Simulation summary

r²SCAN gives FeNiPtCu (I$\bar{4}$m2, #119) an E$_{f}$ of -0.21 eV/atom.